Simulation summary

Within MS-B86bl, monoclinic Fe5Pt3 in C2/m is found to have a net magnetic moment μ of 1.95 μB per atom.
Within DFT (PBEsol), Cd3N2 in C2/m is found to have a DOS near E_F (about ±0.4 eV) of 0.090 states/eV per atom.